Computed values

monoclinic HfO2, defect pair of carbon substituting for oxygen and tantalum substituting for hafnium, charge -2, spin 1/2, on the O site with 4 Hf at a mean 2.20 Å, about C1 symmetry, nucleus: Hf with 7 O at 2.05 to 2.26 Å, 3.43 Å from the atom with the most spin
functional: DD-PBE0 on HSE06 geometries
remark: hardly checked against measurements for such a metal; the isotropic part lacks core polarization
¹⁷⁷Hf Fermi contact hyperfine interaction: 14.3 MHz
dipolar ¹⁷⁷Hf hyperfine coupling constant T (A∥ = a_iso + 2T): 0.27 MHz

HfZrO4 (Pc), Cr on Hf's site, polar orthorhombic phase, Hf and Zr in alternate (001) planes, charge -1, spin 3/2, about C1 symmetry, nucleus: Hf with 7 O at 2.04 to 2.26 Å, 3.43 Å from the atom with the most spin
functional: HSE06
remark: hardly checked against measurements for such a metal; the isotropic part lacks core polarization
¹⁷⁷Hf Fermi contact hyperfine interaction: 1.87 MHz
dipolar ¹⁷⁷Hf hyperfine coupling constant T (A∥ = a_iso + 2T): 0.17 MHz